Ga2 Ge1 Nb2 Si1 (Pm) / r2SCAN / bulk modulus 152 GPa
Sr6Ga2As2Se5 (R-3m) / r²SCAN+rVV10 / bulk modulus 50 GPa
Ba1 S2 Sn1 (P21/c) / r2SCAN / bulk modulus 30 GPa
K1 Pt1 Si1 (P63/mmc) / r2SCAN / bulk modulus 56 GPa
Au1 Hf2 (P63/mmc) / r2SCAN / bulk modulus 124 GPa
Co2 Ge2 K1 (I4/mmm) / r2SCAN / bulk modulus 16 GPa
B2 Ni13 Sc3 (P6/mmm) / r2SCAN / bulk modulus 184 GPa
Ba2 S1 Te1 (R-3m) / r²SCAN+rVV10 / bulk modulus 38 GPa
Mo2 N6 Pd2 V5 (P3m1) / r²SCAN+rVV10 / bulk modulus 310 GPa
Hf1 Pt5 Sn1 (P4/mmm) / LDA / bulk modulus 219 GPa
O7 Pa2 Ra2 (Imma) / r2SCAN / bulk modulus 108 GPa
Cl4 Ga4 Hg1 S16 Zn11 (P-4) / r²SCAN+rVV10 / bulk modulus 38 GPa
Al1 Cs1 Si1 Ta8 Te8 (P4) / r²SCAN+rVV10 / bulk modulus 35 GPa
B4 O12 Sc3 Tl1 (R32) / r²SCAN+rVV10 / bulk modulus 161 GPa
S1 Sc2 Te2 (R-3m) / r2SCAN / bulk modulus 25 GPa
Ru2TiSi (Fm-3m) / r2SCAN / bulk modulus 266 GPa
Al1 Co1 Y2 (P63/mmc) / r2SCAN / bulk modulus 46 GPa
As4 B14 Cd1 P12 (P-42m) / PBEsol / bulk modulus 122 GPa
GdBi3O6 (P-4) / r2SCAN / bulk modulus 37 GPa
N2 Ti1 V1 (R-3m) / PBEsol / bulk modulus 323 GPa
CaO2 (I4/mcm) / r2SCAN / bulk modulus 122 GPa
ZnGeN2 (I-42d) / r2SCAN / bulk modulus 187 GPa
Hf4 O13 V2 (C2/c) / r2SCAN / bulk modulus 179 GPa
AgTe (P-421m) / r²SCAN+D4 / bulk modulus 40 GPa
W4CuSi7 (P4mm) / r2SCAN / bulk modulus 228 GPa
B2 Cd15 Mg2 O32 Si6 (P-1) / r2SCAN / bulk modulus 121 GPa
B1 Br7 F4 Ga1 Rb7 (R3m) / r²SCAN+rVV10 / bulk modulus 15 GPa
Tl2Mg10Cd4InAlSe16 (Pm) / r2SCAN / bulk modulus 46 GPa
Pd3Sn2Ge (P21/c) / r2SCAN / bulk modulus 117 GPa
Hf1 N1 O3 Ta1 (P21) / r2SCAN / bulk modulus 241 GPa
F5 Y1 Zn1 (C2/c) / r2SCAN / bulk modulus 97 GPa
Y3BO6 (Pnma) / r2SCAN / bulk modulus 143 GPa